First-principles data

An O atom (neighbours Ga at 1.82 Å (which has 4 O), Ga at 1.85 Å (3 O), Ga at 2.02 Å (5 O); 2.91 Å from the defect) at an O vacancy (charge +1; the missing O was bonded to 1 In and 2 Ga; nearest metals Ga at 1.7 Å, In at 2.2 Å, Ga at 2.7 Å, In at 3.4 Å and Ga at 3.4 Å) in amorphous InGaZnO_x (In/Ga/Zn molar ratio 1/4/1) was studied in HSE06 on r²SCAN geometries (remark: not checked against measurements; a learned potential made the glass; this form is never the stable one in HSE06), where its isotropic ¹⁷O hyperfine coupling equals -72.5 MHz, its principal ¹⁷O hyperfine value (smallest in size) equals -64.8 MHz, its principal ¹⁷O hyperfine value (middle in size) equals -65.6 MHz and its principal ¹⁷O hyperfine value (largest in size) equals -87.1 MHz.
C3H8 → C2H5 + CH3 (gas phase) (parent molecule: propane) was studied in ωB97M-V//ωB97X-D3(BJ) (remark: not checked against measurements), where its bond dissociation energy at 0 K equals 3.77 eV.
Within DFT-r2SCAN, an O atom (of a hydroxyl; neighbours In at 2.18 Å (which has 5 O), In at 2.20 Å (5 O), Zn at 2.45 Å (4 O); H at 0.990 Å; 0.99 Å from the defect) at an O vacancy holding two H (charge +2; as one H on metal and a hydroxyl; the missing O was bonded to 2 In and 2 Ga; nearest metals Ga at 1.8 Å, In at 2.0 Å, Ga at 2.4 Å, In at 2.6 Å and In at 3.7 Å) in amorphous InGaZnO4 (cooled at 270 K/ps) (remark: such values missed their lab check; a learned potential made the glass) is found to have a quadrupole coupling C_Q of ¹⁷O of -5.02 MHz and a field-gradient asymmetry η of 0.28.
Within RPBE//rev-vdW-DF2, CH3CH2CH2CH3/Ni(111) (remark: the same calculation in rev-vdW-DF2 missed its lab check) is found to have an adsorption energy (negative if bound) of 0.32 eV and a formation energy (against CH4(g) and H2(g)) of 2.70 eV.
Within rev-vdW-DF2//r²SCAN+rVV10, surface-hydroxylated hexagonal La2O3(0001) with a rearranged, OH-bearing structure, after replacement of 7.5 × 10¹⁴ OH/cm² with F (1.20 nm² cell) is found to have a shift of the vacuum level from the unmodified surface (against the potential deep in the slab) of 1.06 eV.
Within DFT-r2SCAN, a Ga atom (bonded to 4 O; 3.94 Å from the defect) at an O vacancy (charge 0; the missing O was bonded to 1 In and 2 Ga; nearest metals In at 1.5 Å, Ga at 1.8 Å, Ga at 2.5 Å, Ga at 3.4 Å and Ga at 3.7 Å) in amorphous oxide of In and Ga in the atomic ratio 1:5 (remark: such values missed their lab check; a learned potential made the glass) is found to have a quadrupole coupling C_Q of ⁷¹Ga of 14.0 MHz and a field-gradient asymmetry η of 0.71.
Within rev-vdW-DF2, C2H2(ads) → CHC(ads) + H(ads) on the Ru(10-15) surface (remark: not checked against measurements) is found to have a reaction energy (each species adsorbed separately) of -0.53 eV.
The reaction SiCl2(g) + H* → SiHCl2* (insertion in a surface bond) at a surface C atom on H-covered 4H-SiC(000-1) (0.98 nm² cell) was studied in RPBE//r²SCAN+rVV10 (remark: not checked against measurements), where its adsorption energy before reaction (negative if bound) equals 0.17 eV and its reaction energy (from the separated reactants to the product) equals -0.90 eV.